Computed values

* Pd3CuGa2 (space group Ibam): PBEsol (remark: without LO-TO splitting) highest phonon wavenumber at q = 0 (without LO–TO splitting) 308 cm^-1
* trigonal TaMo2N3 (space group P-31m): PBEsol (remark: without LO-TO splitting) highest phonon wavenumber at q = 0 (without LO–TO splitting) 619 cm^-1
* orthorhombic KTlSe3 (space group Cmc21): PBEsol (remark: without LO-TO splitting) highest phonon wavenumber at q = 0 (without LO–TO splitting) 226 cm^-1
* cubic RuPdGa2 (space group Fm-3m): PET-OMat-S (machine-learned potential) (remark: without LO-TO splitting) highest phonon wavenumber at q = 0 (without LO–TO splitting) 184 cm^-1
* trigonal SrCa2Te3 (space group P-3m1): PBEsol (remark: without LO-TO splitting) highest phonon wavenumber at q = 0 (without LO–TO splitting) 216 cm^-1
* tetragonal RbNa2TaSe4 (space group I-42m): PET-MAD-S 1.6 (machine-learned potential) (remark: without LO-TO splitting) highest phonon wavenumber at q = 0 (without LO–TO splitting) 274 cm^-1
* orthorhombic Nb3AsP2 (space group Fdd2): MACE-MPA-0 (machine-learned potential) (remark: without LO-TO splitting) highest phonon wavenumber at q = 0 (without LO–TO splitting) 296 cm^-1
* tetragonal FrLiMgTe2 (space group I-4m2): PET-MAD-S 1.6 (machine-learned potential) (remark: without LO-TO splitting) highest phonon wavenumber at q = 0 (without LO–TO splitting) 308 cm^-1